DFT results

crystal, symmetry, system, functional, DOS within ~0.4 eV of EF [states/eV per atom]
Pd8Si2P, P-1, "V_{Si}^0, supercell size: 33 atoms", PBEsol, 0.395
SrScPt2In, I-4m2, "V_{Pt}^0, supercell size: 25 atoms", r2SCAN+SOC, 0.621
Y2TaPd9, P4/mmm, "V_{Y}^0, supercell size: 24 atoms", HSE06, 0.300
Zr5InPb3, P63/mcm, "Hg substituting for In, 1 in 4", PBEsol, 0.697